Calculated properties

Calculations on an isolated sheet of Ga3SeS2 with PBE+D3(BJ) (remark: doubtful: it includes the strain energy of another functional's geometry) yield an alloy formation energy referenced to the corresponding GaSe and GaS sheets of 2.630 meV per atom.